Simulation summary

Ti2ZrCoRh2 (I4mm); DFT-HSE06 (remark: doubtful: it includes the strain energy of another functional's geometry); mixing energy relative to Ti2ZrCo3 and Ti2ZrRh3 in the P4/mmm structure -108.8 meV/atom